Calculated properties

Formula & Space group & Case & Theory & Remark & Result & measured \\
\hline
C$_{7}$H$_{5}$Br$_{2}$NO$_{2}$ & P$\bar{1}$, no. 2 & under 4.5 GPa pressure & HSE06+D3 & - & calculated bandgap energy 3.55 eV & - \\
FeMnNbHf & F$\bar{4}$3m, no. 216 & - & DFT-HSE06 & - & atomic volume 14.6 Å³/atom & - \\
In$_{4}$ScY$_{3}$O$_{12}$ & Pm, no. 6 & - & r2SCANh & - & calculated minimum direct band gap 4.256 eV & - \\
Bi$_{2}$Ca$_{2}$Sr$_{2}$Se & I4/mmm, no. 139 & under 1 GPa pressure & ωB97X & - & calculated bandgap energy 4.41 eV & - \\
ZrAs2O6F2 & P-3m1 & +2.4% uniaxial strain along [0001], other dimensions held & SevenNet-0+D3(BJ) (machine-learned potential) & - & strain energy E$_{s}$ 0.528 meV/atom; uniaxial stress (tension positive) 0.416 GPa & - \\
Rh8Co & I4/mmm & at 8 GPa & DFT-PBEsol & doubtful & largest atomic spin magnetic moment 1.338 Bohr magnetons & - \\
BaPd4O8 & R-3m & - & DFT-PBEsol & doubtful: a missing or small moment may come from starting with too little spin, or none & density of states N(E) averaged over approximately E$_{F}$ ± 0.4 eV 0.824 states/eV per atom & - \\
Mn3FeB3C & Pm & - & DFT-PBEsol & - & atomic volume 7.8 Å³/atom & - \\
hcp Cu & - & - & PET-MAD-S 1.6 (machine-learned potential) & - & bulk modulus B$_{0}$ 138 GPa & Cu (Fm-3m): bulk modulus 140 GPa (293 K, soft) \\
GeH3Cl & Cmc21 & at 3 GPa & rev-vdW-DF2 & doubtful & directional harmonic mean hole mass ⟨1/m$_{h}$*⟩⁻¹ 1.009 mₑ & - \\
Cu$_{2}$B$_{2}$S$_{2}$TeSe & C2, no. 5 & - & DD-RSH-CAM+SOC & - & calculated minimum direct band gap 2.299 eV & - \\
ZrLa$_{2}$MgO$_{6}$ & R$\bar{3}$, no. 148 & (0001) in-plane biaxial strain of +1.5% & DFT-HSE06 & - & calculated minimum direct band gap 5.893 eV; median optical transition energy 10.13 eV; strain energy E$_{s}$ 6.118 meV/atom; direction-averaged in-plane stress σ$_{ip}$ (positive for tension) 5.218 GPa & - \\
NbTiC & P$\bar{3}$m1, no. 164 & ordered, space group P$\bar{3}$m1, 12% unlike pairs & SOGGA11 & - & formation energy per atom -0.75 eV per atom & - \\
Al$_{3}$Mn$_{4}$Ta & P4/mmm, no. 123 & - & AM05 & doubtful: it includes the strain energy of another functional's geometry & formation energy per atom -0.19 eV per atom & - \\
GaV & Cmcm, no. 63 & - & PBEsol+DMFT & - & maximum PM-phase persistent d-shell moment 0.269 Bohr magnetons; largest instantaneous d-electron local moment 1.945 Bohr magnetons; quasiparticle mass renormalisation 1.360 & - \\
Pd$_{2}$PtFe & P3m1, no. 156 & - & EAM (force field) & - & C$_{44}$ 43.24 GPa; Voigt-Reuss-Hill Poisson ratio ν$_{VRH}$ 0.377; v$_{L}$ (polycrystal) 4.458 km s⁻¹; polycrystalline shear wave velocity 1.978 km s⁻¹; Debye temperature from elastic wave velocities 277.1 K & - \\